DFT results

DFT (PBEsol) run on Pt2Ni (space group Cmcm) finished: calculated band-gap energy = 0.00 eV
DFT (PBEsol) run on Ag5Al (space group Cmmm), on the lattice of Pt5Al finished: D(E) averaged from about 0.2 eV below to about 0.2 eV above E_F = 0.278 states/eV per atom
r2SCAN meta-GGA run on InLi2KF6 (space group R-3, rhombohedral) finished: volume = 14.8 Å^3/atom
TASK run on Ag3CrS4 (space group P-43m, cubic) finished: magnetization M = 0.14 μB/atom
HSE06 hybrid DFT run on Ag2Al2STe3 (space group Pc), P1 order with 42% unlike pairs finished: calculated band-gap energy = 1.82 eV
rVV10 run on Zr4Te3SeH4I4 (space group R3m) finished: volume = 23.1 Å^3/atom
MACE-MPA-0 (machine-learned potential) run on Co6RhRu3 (space group P3m1, trigonal) finished: incompressibility = 226 GPa
PET-OMat-S (machine-learned potential) run on GaCoMoC (space group P-3m1, trigonal) finished: volume = 12.0 Å^3/atom
GW (G₀W₀@r²SCAN) run on Cd6S5Te (space group R3, rhombohedral), -0.5% uniaxial strain along [1-100] finished: calculated band-gap energy = 1.88 eV
PET-OMat-S (machine-learned potential) run on Pt2NdSiGe (space group I4mm, tetragonal), +3.6% shear strain between [001] and [100] finished: strain energy = 4.751 meV per atom, shear stress component = 2.245 GPa
DFT (PBEsol) run on NbMn2CuO6 (space group R3, rhombohedral) finished: Debye temperature (elastic) = 423.8 K
HSE06 hybrid DFT run on Cs4Se2TeS3 (space group Cc, monoclinic), P1 order with 62% unlike pairs (remark: doubtful: a label or description may not fit the structure that was computed) finished: energy relative to the P1 ordering with 75% unlike pairs = -2.875 meV per atom
DFT-LDA run on ZrAg2Cl6 (space group R-3, rhombohedral) (remark: doubtful) finished: hole conductivity effective mass (directional harmonic mean) = 1.758 m0
rev-vdW-DF2 run on PAt3 (space group R-3, rhombohedral), on the lattice of AsAt3 finished: arithmetic mean of the Voigt and Reuss shear moduli = 7.96 GPa, modulus of elasticity (Hill average) = 17.10 GPa, elastic constant C11 = 22.28 GPa, elastic constant C12 = 1.31 GPa, elastic constant C13 = 1.07 GPa
DFT-LDA run on SO2 (space group Aea2), at 0.5 GPa finished: electron band mass = 1.57 m0
rMS-RPBEl run on Ti4Mg2CN (space group P-3m1, trigonal), -1% uniaxial strain along [0001] finished: D(E) averaged from about 0.2 eV below to about 0.2 eV above E_F = 0.633 states/eV per atom, strain energy = 0.926 meV per atom, axial stress under uniaxial loading (tensile positive) = -1.915 GPa
B3LYP run on Cd2BaRb2Se4 (space group C2/m, monoclinic) finished: calculated direct gap E_g,dir = 2.547 eV
r2SCAN meta-GGA run on CdPt2Sc (space group P4/mmm, tetragonal), at 10 GPa finished: a = 3.359 Å, length of lattice vector c = 5.826 Å, density = 13.83 g/cm³, mean nearest-neighbor separation = 2.782 Å, shortest Pt–X distance (X in the first shell) = 2.777 Å, maximum first-shell bond length around platinum = 2.949 Å
DFT (PBEsol) run on Ge3Si3C2 (space group Pmm2, orthorhombic), -3.6% uniaxial strain along [001] finished: calculated band-gap energy = 0.00 eV
AFQMC run on RbAsH4 (space group C2, monoclinic) finished: cohesive energy E_c = 2.167 eV per atom
HSE06 hybrid DFT run on Zn4MgO5 (space group Immm, orthorhombic) (remark: doubtful: it includes the strain energy of another functional's geometry) finished: ΔH_f = -1.71 eV per atom
DFT (PBEsol) run on AuMn3N (space group P-4m2, tetragonal) finished: D(E) averaged from about 0.4 eV below to about 0.4 eV above E_F = 0.906 states/eV per atom, maximum local spin moment = 2.936 Bohr magnetons
DFT-LDA run on NbTaC2 (space group P-6m2, hexagonal), at 20 GPa finished: volume = 10.2 Å^3/atom
r2SCAN meta-GGA run on MnBiCu2Se4 (space group I-42m, tetragonal) finished: volume = 24.7 Å^3/atom
DFT-LDA run on Cu3VSe2Te2 (space group R3m) (remark: doubtful: it includes the strain energy of another functional's geometry) finished: energy relative to the ordered Cmm2 structure = 3.767 meV per atom
PET-OMat-S (machine-learned potential) run on W4IrRh3 (space group Fmm2) finished: ΔH_f = -0.21 eV per atom
AM05 run on VFe (space group P4/nmm) (remark: doubtful: it includes the strain energy of another functional's geometry) finished: ΔH_f = -0.12 eV per atom
HSE06 hybrid DFT run on ZrPtSe3Te (space group Pm, monoclinic), -0.75% uniaxial strain along [001] (remark: doubtful) finished: calculated direct gap E_g,dir = 0.390 eV
mBEEF run on CS14 (space group R-3m, rhombohedral) finished: calculated band-gap energy = 2.94 eV
HISS run on TlCoRhTi (space group I-4m2, tetragonal) finished: calculated band-gap energy = 0.00 eV
DFT (PBEsol) run on GaRu2Sc3 (space group P4/mmm, tetragonal), -1% biaxial strain in the (001) plane finished: volume = 16.5 Å^3/atom
DFT (PBEsol) run on AlScYLaO6 (space group R3, rhombohedral) finished: static relative permittivity = 24.7